Relaxed structures from a DFT study of interstitial H in amorphous In-Ta oxide (In:Ta = 5:1)

They can include metastable forms and reference structures, such as a clean host or a free molecule. Learned potentials proposed many of the starting structures, and made any amorphous part.

A periodic cell (HIn50O100Ta10, charge -1), relaxed in r2SCAN:
161
Lattice="12.7196 0 0 0 12.7196 0 0 0 12.7196" pbc="T T T"
O 0.192 9.172 0.007
O 5.182 10.904 0.008
O 5.069 6.34 0.113
In 3.979 2.062 0.428
In 7.13 5.001 0.398
In 8.871 8.45 0.366
O 9.978 10.259 0.439
Ta 3.272 11.349 0.603
O 7.38 11.787 0.635
In 10.408 3.108 0.7
O 3.333 9.257 0.663
O 3.094 4.02 0.928
O 12.282 2.287 1.028
O 8.5 6.453 1.121
O 8.306 3.414 1.174
O 6.818 8.705 1.303
O 5.724 2.432 1.433
O 9.647 0.928 1.543
In 7.479 1.305 1.528
O 3.83 0.1 1.632
In 1.282 3.249 1.577
In 3.944 5.645 1.786
In 0.106 10.175 1.798
O 12.055 6.93 1.867
O 12.56 12.346 1.897
In 6.673 10.612 2.192
O 6.083 5.194 2.283
O 2.113 10.934 2.252
O 10.575 4.105 2.628
In 10.261 6.285 2.641
O 9.406 8.267 2.723
In 7.267 7.207 2.818
O 2.789 6.989 2.881
O 6.617 12.552 3
In 10.889 0.081 3.094
O 2.035 1.868 3.053
In 3.054 9.098 3.106
O 4.793 10.345 3.109
O 11.185 10.377 3.131
In 5.627 3.267 3.318
O 0.859 4.452 3.255
O 0.908 8.887 3.343
In 8.713 3.734 3.412
In 0.73 6.62 3.401
In 1.435 12.66 3.45
O 7.619 2.079 3.647
O 3.808 4.423 3.667
O 5.43 7.58 3.717
O 9.191 11.695 3.727
O 8.45 5.78 3.89
O 7.595 9.537 3.866
In 4.721 12.527 3.909
Ta 9.614 9.743 4.018
O 11.782 1.61 4.262
In 11.771 3.735 4.362
O 11.44 5.891 4.46
O 4.932 1.78 4.551
In 2.346 3.143 4.666
In 4.809 5.91 4.708
O 2.941 11.931 4.721
In 7.785 0.167 4.8
O 0.03 11.791 4.807
In 5.6 9.434 4.943
O 11.004 8.575 4.987
In 0.041 9.712 5.039
O 6.259 4.424 5.163
O 3.437 9.095 5.344
O 9.618 3.653 5.441
O 0.594 7.251 5.522
O 6.052 11.458 5.508
O 0.655 3.822 5.83
O 9.762 0.505 6.034
In 8.141 5.177 6.022
O 9.288 10.143 5.959
In 12.182 0.633 6.146
O 1.603 1.288 6.118
Ta 11.354 6.908 6.182
O 9.423 6.895 6.288
O 6.46 8.06 6.251
In 5.708 2.582 6.436
O 3.543 3.217 6.358
O 3.919 6.203 6.506
In 2.862 10.985 6.534
O 7.226 1.022 6.671
In 2.261 7.615 6.699
O 1.195 9.668 6.84
In 8.307 8.59 6.914
O 4.442 0.611 6.967
In 9.252 2.289 7.115
O 11.521 5.276 7.252
O 11.664 2.349 7.419
O 7.485 3.611 7.392
In 9.571 11.671 7.478
Ta 2.847 1.378 7.573
Ta 0.046 3.887 7.649
O 11.699 11.808 7.643
In 6.083 12.095 7.587
O 11.626 8.016 7.701
O 1.52 5.704 7.849
In 5.476 7.02 7.788
O 7.41 6.067 7.902
O 4.425 10.7 7.936
In 3.366 4.584 8.004
O 7.732 10.776 8.118
O 2.114 12.365 8.079
O 1.803 2.948 8.283
O 3.557 8.155 8.252
O 4.678 2.728 8.414
In 12.682 9.735 8.583
O 9.709 0.546 8.941
O 8.662 8.411 8.914
O 9.329 3.449 9.022
O 5.105 5.379 8.993
O 6.065 8.602 9.04
Ta 7.691 4.738 9.267
Ta 4.288 9.449 9.424
In 11.674 0.042 9.61
O 6.192 0.275 9.635
O 12.693 3.899 9.637
O 10.79 9.75 9.626
In 10.407 7.6 9.676
O 3.261 1.257 9.771
O 1.112 8.366 9.76
O 6.939 2.872 9.894
O 9.191 5.729 9.898
In 1.161 6.261 9.878
Ta 7.531 9.616 9.903
Ta 5.236 1.965 10.074
O 0.287 11.133 10.086
O 2.686 4.764 10.21
In 8.744 1.784 10.304
O 11.854 6.289 10.273
O 5.776 10.578 10.331
In 2.096 12.213 10.333
O 0.524 1.08 10.496
In 1.737 2.849 10.518
In 10.814 4.396 10.519
O 3.023 10.33 10.541
O 4.152 8.022 10.893
O 8.135 11.178 10.876
O 6.849 5.177 11.033
In 4.567 5.404 11.018
O 10.32 2.51 11.41
O 4.627 3.244 11.36
O 7.411 8.564 11.469
In 11.438 10.085 11.556
Ta 6.403 12.043 11.585
In 2.026 8.658 11.682
O 11.21 12.303 11.703
O 5.309 0.866 11.849
O 10.473 7.989 11.816
O 7.895 0.835 11.91
H 3.51 12.409 11.858
O 1.425 6.663 12.009
O 1.97 1.996 12.485
O 11.106 4.908 12.55
In 12.096 6.762 12.506
O 1.532 11.684 12.535
In 5.318 8.513 12.56
In 0.169 0.626 12.667
In 9.389 12.181 12.697

A periodic cell (HIn50O100Ta10, charge -1), relaxed in HSE06:
161
Lattice="12.7196 0 0 0 12.7196 0 0 0 12.7196" pbc="T T T"
O 0.189 9.214 0.021
O 5.186 10.918 0.008
O 5.024 6.338 0.091
In 8.835 8.436 0.34
In 3.984 2.061 0.412
In 7.151 4.982 0.385
O 9.903 10.245 0.406
O 3.33 9.277 0.633
Ta 3.27 11.364 0.571
In 10.417 3.122 0.7
O 7.348 11.845 0.658
O 12.281 2.278 1.021
O 3.107 3.987 0.979
O 8.489 6.457 1.109
O 8.317 3.409 1.174
O 6.795 8.707 1.298
O 5.725 2.398 1.442
O 9.637 0.908 1.534
In 7.478 1.289 1.549
O 3.793 0.114 1.581
In 1.285 3.222 1.587
In 3.943 5.638 1.785
In 0.118 10.179 1.822
O 12.05 6.927 1.876
O 12.572 12.342 1.906
O 6.076 5.176 2.242
In 6.639 10.625 2.176
O 2.121 10.928 2.242
O 10.576 4.124 2.625
In 10.265 6.307 2.679
O 2.791 7.012 2.844
In 7.273 7.185 2.789
O 9.362 8.243 2.778
In 10.908 0.108 3.074
O 1.994 1.867 3.094
In 3.047 9.114 3.12
O 4.796 10.326 3.131
O 11.159 10.342 3.095
O 6.616 12.541 3.051
O 0.86 4.465 3.233
In 5.623 3.258 3.304
In 8.725 3.733 3.404
In 0.741 6.629 3.392
O 0.91 8.904 3.372
In 1.466 12.639 3.442
O 7.634 2.085 3.635
O 3.823 4.434 3.679
O 5.487 7.545 3.753
O 7.607 9.626 3.842
O 9.252 11.737 3.784
O 8.438 5.763 3.879
Ta 9.605 9.764 4.026
In 4.763 12.503 4.027
O 11.732 1.631 4.277
In 11.787 3.75 4.345
O 4.939 1.786 4.55
O 11.451 5.904 4.46
In 2.354 3.155 4.67
In 4.841 5.887 4.727
O 2.945 11.919 4.739
In 7.815 0.193 4.802
O 0.021 11.804 4.78
In 5.621 9.409 4.942
O 11.008 8.598 5.009
In 0.031 9.737 5.052
O 6.274 4.403 5.158
O 3.446 9.084 5.34
O 9.62 3.678 5.426
O 0.612 7.234 5.524
O 6.022 11.42 5.537
O 0.664 3.831 5.812
In 8.146 5.177 6.016
O 9.277 10.145 5.969
O 9.736 0.547 6.074
In 12.18 0.642 6.137
O 1.587 1.287 6.138
Ta 11.373 6.921 6.181
O 9.435 6.882 6.294
O 6.489 8.073 6.277
In 5.712 2.574 6.431
O 3.541 3.218 6.36
O 3.937 6.21 6.503
In 2.867 10.97 6.55
O 7.186 1.001 6.646
In 2.284 7.618 6.677
O 1.19 9.674 6.836
In 8.342 8.576 6.925
O 4.434 0.618 6.96
In 9.297 2.34 7.099
O 11.548 5.288 7.238
O 11.664 2.381 7.383
O 7.516 3.601 7.38
In 9.56 11.701 7.477
Ta 2.844 1.38 7.567
Ta 0.063 3.899 7.632
O 11.679 11.828 7.622
In 6.071 12.09 7.588
O 11.634 8.014 7.695
In 5.479 7.029 7.797
O 1.53 5.693 7.86
O 7.39 6.032 7.913
O 4.416 10.711 7.947
In 3.36 4.584 8.005
O 7.741 10.804 8.143
O 2.13 12.371 8.075
O 3.56 8.177 8.23
O 1.805 2.953 8.277
O 4.698 2.741 8.403
In 12.706 9.693 8.606
O 8.67 8.43 8.926
O 9.734 0.511 8.99
O 9.341 3.435 9.017
O 5.044 5.416 9.002
O 6.056 8.615 9.032
Ta 7.713 4.712 9.266
Ta 4.272 9.451 9.429
In 11.682 0 9.616
O 6.163 0.272 9.629
O 12.681 3.886 9.615
In 10.397 7.589 9.706
O 10.84 9.699 9.664
O 3.258 1.276 9.755
O 1.141 8.344 9.761
O 6.952 2.856 9.879
O 9.203 5.706 9.89
In 1.159 6.252 9.888
Ta 7.504 9.623 9.895
Ta 5.237 1.966 10.06
O 0.299 11.131 10.057
O 2.661 4.751 10.237
In 8.759 1.775 10.298
O 11.853 6.285 10.268
O 5.758 10.582 10.329
In 2.095 12.22 10.313
O 0.514 1.069 10.495
In 1.719 2.84 10.507
In 10.83 4.39 10.516
O 2.996 10.332 10.516
O 4.147 8.054 10.888
O 8.1 11.16 10.898
O 6.863 5.147 11.029
In 4.561 5.372 11.019
O 10.29 2.538 11.421
O 4.638 3.239 11.351
O 7.394 8.56 11.452
In 11.411 10.07 11.59
Ta 6.391 12.055 11.576
In 2.011 8.666 11.686
O 11.211 12.276 11.723
O 5.307 0.88 11.832
O 10.47 7.962 11.845
H 3.534 12.386 11.798
O 7.895 0.813 11.873
O 1.398 6.687 12.012
O 1.965 2.017 12.474
O 11.139 4.891 12.536
In 12.089 6.743 12.52
O 1.541 11.715 12.518
In 5.298 8.504 12.558
In 0.171 0.623 12.661
In 9.369 12.179 12.689

A periodic cell (HIn50O100Ta10, charge -1), relaxed in r2SCAN:
161
Lattice="12.7196 0 0 0 12.7196 0 0 0 12.7196" pbc="T T T"
O 0.361 9.45 0.012
O 5.069 6.354 0.078
In 3.936 2.086 0.435
In 7.106 5.031 0.37
In 8.917 8.434 0.392
O 9.963 10.26 0.46
O 7.316 11.74 0.6
In 10.377 3.05 0.678
O 3.033 4.035 0.876
O 3.372 9.186 0.854
Ta 3.394 11.313 0.905
O 12.235 2.211 1.026
O 8.509 6.454 1.133
O 8.288 3.435 1.159
O 5.701 2.47 1.401
O 6.885 8.729 1.354
O 9.603 0.89 1.479
In 7.452 1.338 1.508
In 1.223 3.235 1.536
O 3.961 0.165 1.746
In 3.921 5.639 1.723
O 12.072 6.96 1.859
In 0.113 10.111 1.91
O 12.649 12.295 1.861
O 6.074 5.229 2.265
In 6.792 10.629 2.278
O 2.133 10.932 2.328
O 10.576 4.104 2.603
In 10.277 6.301 2.645
O 9.466 8.296 2.723
In 7.241 7.205 2.84
In 10.879 0.03 2.974
O 2.042 1.874 2.996
O 2.817 6.89 2.999
O 4.811 10.405 3.017
O 6.672 12.59 2.985
In 3.128 9.003 3.139
O 0.819 4.424 3.221
O 11.209 10.458 3.179
In 5.626 3.308 3.305
In 8.696 3.779 3.368
In 0.719 6.584 3.427
O 0.961 8.842 3.379
In 1.426 0.002 3.574
O 7.627 2.116 3.624
O 3.79 4.398 3.618
O 5.385 7.632 3.706
O 9.163 11.658 3.696
O 8.457 5.812 3.878
O 7.609 9.463 3.916
In 4.771 12.569 3.919
Ta 9.639 9.73 4.048
O 11.793 1.514 4.195
In 11.727 3.688 4.352
O 11.455 5.895 4.451
O 5 1.81 4.556
In 2.292 3.177 4.616
In 4.679 5.957 4.669
O 3.002 11.94 4.714
In 7.822 0.219 4.784
O 0.143 11.709 4.913
O 11.047 8.587 4.974
In 5.609 9.461 4.963
O 6.206 4.514 5.13
In 0.121 9.634 5.118
O 3.462 9.109 5.332
O 9.599 3.663 5.402
O 6.11 11.485 5.461
O 0.598 7.257 5.553
O 0.601 3.845 5.787
O 1.61 1.313 5.936
O 9.742 0.498 6.006
In 8.103 5.212 5.989
O 9.289 10.105 5.974
In 12.147 0.588 6.128
O 9.416 6.923 6.241
Ta 11.339 6.897 6.19
O 3.516 3.229 6.314
O 6.428 8.064 6.269
In 5.702 2.633 6.423
O 3.881 6.195 6.525
In 2.882 10.962 6.506
O 7.236 1.058 6.669
In 2.226 7.56 6.812
O 4.442 0.616 6.924
O 1.251 9.615 6.928
In 8.275 8.567 6.957
In 9.229 2.308 7.087
O 11.476 5.276 7.245
O 11.597 2.344 7.301
O 7.442 3.652 7.334
Ta 2.822 1.396 7.443
In 9.542 11.669 7.453
Ta 12.715 3.864 7.629
In 6.107 12.128 7.557
O 11.629 8.007 7.704
O 11.654 11.807 7.667
In 5.468 6.995 7.813
O 1.502 5.675 7.898
O 7.46 6.124 7.886
O 4.5 10.733 7.852
O 2.033 12.398 7.924
In 3.342 4.543 8.012
O 7.729 10.778 8.107
O 1.703 2.877 8.171
O 3.613 8.169 8.267
O 4.584 2.677 8.387
In 12.698 9.691 8.647
O 9.64 0.537 8.948
O 5.237 5.228 8.9
O 8.721 8.439 8.946
O 9.253 3.438 8.991
O 6.109 8.586 9.074
Ta 7.634 4.749 9.236
Ta 4.324 9.518 9.393
O 6.229 0.332 9.641
O 12.552 3.739 9.573
O 3.192 1.226 9.702
In 10.455 7.542 9.714
O 10.824 9.689 9.695
In 11.562 12.716 9.655
O 6.85 2.889 9.809
O 1.119 8.357 9.845
O 9.187 5.72 9.904
Ta 7.563 9.627 9.916
Ta 5.158 1.94 10.05
In 1.329 6.25 9.984
O 0.24 11.143 10.117
In 2.024 12.234 10.139
O 2.608 4.475 10.173
In 8.602 1.769 10.27
O 11.943 6.213 10.278
H 3.375 6.624 10.252
O 2.95 10.442 10.268
O 5.818 10.641 10.277
O 0.445 1.018 10.514
In 1.609 2.736 10.469
In 10.762 4.353 10.492
In 4.51 5.351 10.946
O 8.145 11.239 10.865
O 6.83 5.181 11.012
O 4.202 8.437 11.033
O 10.179 2.48 11.389
O 4.692 3.205 11.389
O 7.469 8.617 11.504
In 11.448 10.056 11.615
Ta 6.323 12.051 11.579
O 4.939 0.662 11.747
In 2.106 8.704 11.72
O 11.199 12.286 11.759
O 7.693 0.894 11.931
O 10.566 7.954 11.879
O 1.454 6.715 12.13
O 2.145 11.954 12.413
O 1.924 1.981 12.494
O 11.151 4.809 12.527
In 12.128 6.643 12.505
In 9.305 12.152 12.623
In 0.234 0.566 12.681
In 5.37 8.526 12.674
O 5.097 10.877 12.69

A periodic cell (HIn50O100Ta10, charge -1), relaxed in HSE06:
161
Lattice="12.7196 0 0 0 12.7196 0 0 0 12.7196" pbc="T T T"
O 0.357 9.474 0.024
O 5.053 6.358 0.087
In 3.946 2.089 0.419
In 7.126 5.015 0.368
In 8.888 8.422 0.377
O 9.905 10.246 0.412
O 7.301 11.774 0.606
In 10.38 3.067 0.674
O 3.357 9.209 0.843
O 3.054 4.004 0.935
Ta 3.384 11.322 0.894
O 12.24 2.229 1.004
O 8.498 6.455 1.127
O 8.298 3.427 1.163
O 6.86 8.724 1.346
O 5.705 2.427 1.408
O 9.601 0.868 1.466
In 7.461 1.32 1.519
In 1.236 3.212 1.553
In 3.933 5.631 1.736
O 3.944 0.158 1.751
O 12.066 6.935 1.862
In 0.125 10.138 1.921
O 12.656 12.316 1.869
O 6.077 5.198 2.241
In 6.753 10.631 2.248
O 2.135 10.942 2.33
O 10.569 4.118 2.608
In 10.279 6.318 2.68
In 7.256 7.186 2.813
O 9.422 8.277 2.761
O 2.81 6.921 2.941
In 10.887 0.044 2.966
O 2.007 1.874 3.041
O 4.806 10.38 3.028
O 6.67 12.574 3.002
In 3.111 9.018 3.144
O 11.158 10.439 3.096
O 0.827 4.434 3.21
In 5.622 3.288 3.289
In 8.699 3.773 3.369
In 0.731 6.594 3.411
O 0.953 8.868 3.39
O 7.64 2.11 3.61
O 3.807 4.416 3.642
In 1.436 12.71 3.591
O 5.448 7.591 3.743
O 9.217 11.71 3.769
O 8.452 5.798 3.872
O 7.62 9.554 3.89
In 4.774 12.557 3.936
Ta 9.633 9.755 4.049
O 11.744 1.538 4.205
In 11.743 3.704 4.333
O 11.473 5.907 4.449
O 5.003 1.804 4.545
In 2.297 3.192 4.625
In 4.746 5.926 4.695
O 3.002 11.933 4.731
In 7.814 0.224 4.784
O 0.09 11.714 4.871
O 11.053 8.615 4.974
In 5.63 9.451 4.956
O 6.239 4.477 5.114
In 0.126 9.644 5.136
O 3.479 9.101 5.322
O 9.585 3.683 5.403
O 0.622 7.26 5.54
O 6.082 11.476 5.467
O 0.604 3.847 5.774
O 1.594 1.306 5.954
In 8.115 5.21 5.988
O 9.287 10.111 5.981
O 9.716 0.54 6.051
In 12.117 0.598 6.116
O 9.441 6.917 6.243
Ta 11.364 6.909 6.186
O 3.516 3.231 6.316
O 6.457 8.102 6.298
In 5.692 2.617 6.415
O 3.923 6.198 6.526
In 2.905 10.948 6.517
O 7.208 1.052 6.651
In 2.258 7.553 6.791
O 4.438 0.628 6.928
O 1.262 9.62 6.925
In 8.316 8.559 6.96
In 9.213 2.341 7.07
O 11.518 5.292 7.231
O 11.598 2.366 7.287
O 7.427 3.651 7.332
Ta 2.814 1.394 7.439
In 9.53 11.697 7.455
In 6.095 12.124 7.548
Ta 0.003 3.855 7.614
O 11.632 11.844 7.65
O 11.659 8.017 7.679
In 5.486 7.008 7.82
O 1.545 5.694 7.898
O 7.464 6.109 7.875
O 4.506 10.727 7.858
O 2.06 12.396 7.921
In 3.357 4.545 8.019
O 7.73 10.805 8.124
O 1.701 2.882 8.162
O 3.623 8.173 8.256
O 4.581 2.683 8.387
In 0.022 9.635 8.677
O 5.258 5.234 8.901
O 9.649 0.496 9.01
O 9.237 3.423 8.973
O 8.727 8.469 8.952
O 6.094 8.588 9.088
Ta 7.619 4.732 9.226
Ta 4.307 9.519 9.4
O 6.191 0.325 9.637
O 12.549 3.745 9.556
O 3.178 1.238 9.698
In 10.425 7.526 9.749
O 10.888 9.62 9.725
In 11.571 12.689 9.655
O 6.849 2.873 9.806
O 9.178 5.695 9.887
O 1.174 8.335 9.857
Ta 7.535 9.635 9.91
Ta 5.15 1.939 10.04
In 1.317 6.234 9.983
O 0.248 11.144 10.077
In 2.017 12.243 10.127
O 2.594 4.474 10.168
O 2.947 10.465 10.241
In 8.611 1.771 10.268
O 11.932 6.218 10.268
H 3.414 6.613 10.295
O 5.799 10.639 10.286
O 0.438 1.016 10.52
In 1.603 2.733 10.461
In 10.762 4.35 10.477
In 4.527 5.339 10.948
O 8.112 11.229 10.875
O 6.838 5.154 11.022
O 4.176 8.462 11.046
O 10.154 2.512 11.393
O 4.687 3.204 11.378
O 7.463 8.618 11.491
In 11.434 10.039 11.64
Ta 6.317 12.059 11.574
O 4.942 0.676 11.741
In 2.092 8.678 11.749
O 11.208 12.261 11.769
O 7.699 0.879 11.907
O 10.554 7.928 11.905
O 1.418 6.706 12.123
O 2.14 11.964 12.408
O 1.926 1.994 12.491
O 11.143 4.804 12.503
In 12.108 6.62 12.513
In 9.296 12.15 12.608
In 0.232 0.575 12.68
In 5.349 8.514 12.674
O 5.095 10.897 12.7

A periodic cell (HIn50O100Ta10, charge -1), relaxed in r2SCAN:
161
Lattice="12.7196 0 0 0 12.7196 0 0 0 12.7196" pbc="T T T"
In 0.223 0.618 0.079
O 5.098 6.383 0.144
O 5.13 10.83 0.067
In 1.002 4.011 0.377
In 8.88 8.44 0.396
In 4.025 2.198 0.485
O 3.173 4.222 0.511
In 7.207 4.952 0.452
O 10.024 10.233 0.484
O 2.01 1.787 0.698
In 10.403 3.09 0.667
O 7.335 11.735 0.67
O 3.369 9.132 0.806
Ta 3.396 11.279 0.934
O 8.606 6.426 1.108
O 12.275 2.318 1.153
O 8.375 3.367 1.207
O 6.879 8.673 1.384
O 9.634 0.83 1.494
O 5.772 2.449 1.481
In 7.52 1.308 1.584
H 1.91 1.801 1.705
In 3.923 5.6 1.76
O 11.931 7.244 1.77
In 12.64 9.862 1.834
O 12.62 12.149 1.824
O 3.923 0.073 1.893
O 6.097 5.223 2.267
In 6.753 10.584 2.296
O 2.107 10.802 2.296
O 0.865 4.681 2.393
O 10.728 4.07 2.617
In 10.266 6.263 2.653
In 7.273 7.103 2.864
O 9.339 8.228 2.857
In 10.855 12.578 2.942
O 2.864 6.851 3.093
In 3.119 8.963 3.138
O 4.793 10.344 3.071
O 6.682 12.561 3.063
O 1.643 1.803 3.23
O 11.137 10.371 3.161
In 12.554 3.093 3.323
In 0.674 6.593 3.296
O 0.946 8.792 3.331
In 5.811 3.335 3.366
In 1.406 12.476 3.487
O 3.821 4.293 3.556
O 7.675 2.097 3.706
In 9.082 3.548 3.666
O 5.452 7.566 3.78
O 9.159 11.625 3.776
O 8.484 5.62 3.859
O 7.563 9.536 3.989
In 4.778 12.539 3.961
O 11.593 1.396 4.147
Ta 9.574 9.7 4.133
O 11.55 6.063 4.318
O 4.806 1.855 4.515
In 2.703 2.804 4.692
In 4.602 5.907 4.652
O 2.981 11.955 4.756
In 7.838 0.145 4.879
O 0.11 11.649 4.912
In 5.594 9.439 4.987
O 11.009 8.65 5.051
In 0.144 9.569 5.109
O 6.148 4.485 5.183
O 0.773 3.763 5.414
O 3.432 9.094 5.351
O 0.613 7.34 5.526
O 6.05 11.489 5.537
O 9.384 3.617 5.704
In 8.018 5.169 6.037
O 9.71 0.408 6.136
In 12.098 0.55 6.085
Ta 11.361 6.857 6.098
O 9.207 10.091 6.071
O 1.661 1.296 6.183
O 9.432 6.847 6.174
O 6.419 8.118 6.329
In 5.682 2.622 6.504
O 3.617 3.267 6.453
O 3.954 6.203 6.552
In 2.856 10.996 6.556
O 7.202 1.077 6.71
In 2.271 7.585 6.737
O 1.252 9.643 6.935
O 4.465 0.651 7.002
O 11.587 5.193 7.005
In 8.313 8.436 6.952
In 9.172 2.213 7.211
O 11.73 2.31 7.2
Ta 0.144 3.818 7.254
O 7.244 3.693 7.504
In 9.6 11.575 7.616
In 6.081 12.109 7.625
Ta 2.861 1.38 7.672
O 1.517 5.686 7.733
O 11.6 7.948 7.697
O 11.716 11.829 7.714
In 5.5 7.007 7.83
O 7.481 6.162 7.89
O 4.442 10.691 7.937
In 3.416 4.629 8.061
O 2.099 12.346 8.086
O 7.7 10.848 8.235
O 1.79 2.971 8.287
O 3.567 8.112 8.305
O 4.569 2.714 8.528
In 12.66 9.739 8.593
O 9.703 0.555 9.021
O 9.212 3.409 9.004
O 8.652 8.449 8.954
O 5.314 5.337 9.077
O 6.07 8.596 9.109
O 12.486 3.934 9.261
Ta 7.568 4.737 9.279
Ta 4.289 9.445 9.438
In 10.395 7.587 9.617
O 10.754 9.801 9.577
In 11.674 0.095 9.694
O 6.214 0.268 9.728
O 3.256 1.139 9.783
In 1.116 6.296 9.765
O 1.078 8.377 9.798
O 6.857 2.846 9.916
O 9.156 5.702 9.886
Ta 7.52 9.643 9.94
Ta 5.16 1.894 10.116
O 2.772 4.98 10.074
O 0.255 11.142 10.145
In 8.635 1.778 10.349
O 11.831 6.284 10.269
In 2.068 12.188 10.276
In 10.79 4.374 10.383
O 5.76 10.585 10.389
In 1.363 3.116 10.451
O 3.002 10.345 10.482
O 0.553 1.082 10.68
O 8.129 11.202 10.944
O 4.138 8.089 10.957
O 6.863 5.121 11.126
In 4.572 5.338 11.119
O 10.25 2.557 11.38
O 4.679 3.178 11.41
O 7.413 8.598 11.525
In 11.425 10.11 11.522
In 2.096 8.615 11.704
Ta 6.325 12.032 11.654
O 10.458 8.036 11.756
O 11.201 12.326 11.767
O 4.96 0.646 11.882
O 7.728 0.866 11.977
O 1.375 6.623 12.022
In 12.046 6.81 12.442
O 11.482 4.762 12.503
O 2.159 11.979 12.465
In 5.359 8.492 12.627
O 0.296 9.337 12.633
In 9.317 12.118 12.646

A periodic cell (HIn50O100Ta10, charge -1), relaxed in HSE06:
161
Lattice="12.7196 0 0 0 12.7196 0 0 0 12.7196" pbc="T T T"
In 0.229 0.61 0.079
O 5.002 6.421 0.126
O 5.108 10.84 0.062
In 8.84 8.406 0.345
In 1.047 3.956 0.379
In 7.273 4.909 0.441
O 9.927 10.199 0.424
In 4.04 2.201 0.492
O 3.192 4.19 0.573
O 2.029 1.767 0.718
In 10.424 3.097 0.65
O 7.301 11.752 0.667
O 3.33 9.172 0.8
Ta 3.376 11.279 0.932
O 12.277 2.304 1.137
O 8.611 6.422 1.109
O 8.401 3.324 1.174
O 6.86 8.654 1.371
O 9.615 0.778 1.474
O 5.778 2.404 1.501
In 7.527 1.283 1.586
H 1.927 1.781 1.717
In 3.936 5.609 1.769
O 11.921 7.168 1.755
O 3.928 0.04 1.913
In 12.712 9.948 1.864
O 12.636 12.181 1.851
O 6.116 5.198 2.199
In 6.719 10.575 2.262
O 2.096 10.827 2.325
O 0.863 4.665 2.37
O 10.736 4.05 2.625
In 10.271 6.256 2.689
In 7.289 7.055 2.835
In 10.848 12.577 2.91
O 2.851 6.883 3.044
O 9.292 8.175 2.952
O 4.794 10.299 3.083
O 11.078 10.353 3.069
O 6.678 12.542 3.068
O 1.653 1.813 3.247
In 0.678 6.593 3.244
In 3.094 8.98 3.167
In 12.572 3.082 3.312
O 0.926 8.805 3.347
In 5.83 3.329 3.351
In 1.41 12.507 3.546
O 3.858 4.324 3.573
O 7.697 2.085 3.69
In 9.123 3.506 3.691
O 8.499 5.563 3.842
O 5.525 7.511 3.82
O 9.224 11.671 3.872
O 7.576 9.64 3.961
In 4.775 12.538 3.965
O 11.56 1.403 4.122
Ta 9.575 9.71 4.136
O 11.595 6.093 4.314
O 4.811 1.86 4.505
In 2.732 2.824 4.706
In 4.658 5.879 4.695
O 2.99 11.92 4.763
In 7.812 0.125 4.868
O 0.063 11.661 4.904
In 5.622 9.431 4.976
O 11.018 8.683 5.06
In 0.152 9.574 5.136
O 6.198 4.462 5.158
O 0.808 3.776 5.4
O 3.447 9.081 5.351
O 6.031 11.492 5.541
O 0.626 7.374 5.558
O 9.382 3.595 5.723
In 8.046 5.161 6.026
In 11.915 0.509 6.056
O 1.817 1.34 6.131
Ta 11.401 6.864 6.101
O 9.197 10.08 6.08
O 9.682 0.439 6.193
O 9.465 6.826 6.158
O 3.674 3.35 6.447
O 6.451 8.164 6.355
In 5.678 2.627 6.494
O 3.994 6.23 6.567
In 2.86 11.007 6.577
O 7.19 1.075 6.681
In 2.3 7.598 6.736
In 8.361 8.397 6.948
O 1.253 9.677 6.944
O 4.51 0.693 7.027
O 11.634 5.196 6.976
In 9.05 2.222 7.221
O 11.833 2.277 7.152
Ta 0.177 3.804 7.23
O 7.231 3.684 7.5
In 9.56 11.578 7.629
In 6.066 12.107 7.624
Ta 2.892 1.412 7.663
O 1.551 5.714 7.747
O 11.584 7.952 7.699
O 11.657 11.803 7.716
In 5.525 7.034 7.835
O 7.486 6.142 7.863
O 4.434 10.711 7.94
In 3.432 4.658 8.078
O 2.116 12.398 8.07
O 1.808 2.995 8.276
O 3.577 8.136 8.3
O 7.683 10.874 8.252
O 4.555 2.738 8.549
In 12.655 9.727 8.606
O 9.188 3.394 8.994
O 8.655 8.468 8.954
O 9.692 0.525 9.07
O 5.351 5.364 9.095
O 6.05 8.611 9.112
O 12.468 3.899 9.23
Ta 7.55 4.731 9.279
Ta 4.267 9.466 9.447
In 10.389 7.578 9.636
O 10.786 9.748 9.629
In 11.65 0.065 9.716
O 6.185 0.278 9.731
O 3.251 1.159 9.807
In 1.126 6.317 9.77
O 1.084 8.388 9.795
O 6.853 2.848 9.919
O 9.139 5.678 9.874
Ta 7.493 9.645 9.929
Ta 5.141 1.898 10.123
O 2.792 5.014 10.078
O 0.25 11.159 10.116
O 11.831 6.265 10.236
In 2.047 12.219 10.257
In 8.629 1.783 10.36
In 1.329 3.123 10.438
In 10.788 4.36 10.354
O 2.97 10.384 10.446
O 5.742 10.595 10.385
O 0.523 1.08 10.686
O 8.09 11.191 10.944
O 4.109 8.162 10.966
O 6.868 5.112 11.15
In 4.588 5.321 11.127
O 10.234 2.564 11.37
O 4.685 3.182 11.422
O 7.385 8.592 11.502
In 11.407 10.081 11.559
Ta 6.308 12.039 11.646
In 2.062 8.646 11.704
O 10.46 7.985 11.773
O 11.202 12.288 11.795
O 4.96 0.661 11.888
O 7.724 0.846 11.96
O 1.347 6.669 12.003
In 12.029 6.75 12.44
O 11.456 4.737 12.458
O 2.149 11.98 12.464
In 5.322 8.501 12.634
In 9.29 12.097 12.621
O 0.294 9.399 12.666
